Task: estimate the r²SCAN+rVV10 result for the reaction Hf(NMe2)3* + Cl* + HNMe2(g) → Hf(NMe2)4* + HCl(g) at a top Hf atom (originally bonded to 4 O and 3 Cl) on chlorinated monoclinic HfO2(-111), with 9.2 Cl per nm² (1.31 nm² cell) (remark: not checked against measurements; a state may be metastable; includes the strain of a crowded layer; may include a rearrangement of the surface).
Answer: reaction energy of the ligand's uptake 1.75 eV

Task: estimate the r²SCAN+rVV10 result for the reaction AlCl3* + CO(g) → AlCl3(CO)* at a top Al atom (originally bonded to 3 O) on bare amorphous Al2O3 (1.11 nm² cell) (remark: not checked against measurements; a state may be metastable; one patch of a glass that a learned potential made).
Answer: reaction energy of the ligand's uptake -0.17 eV